The (100) surface of CaCo2BP in I4mm (7.2 Å film) was studied in DFT (PBEsol), where its average DOS within approximately ±0.2 eV of the Fermi level equals 0.536 states/eV per atom.
Within DFT (PBEsol), a (010)-oriented surface of orthorhombic La$_{3}$O$_{6}$Sc in #38 (9.3 Å thick film) is found to have an ionization potential of 4.6 eV.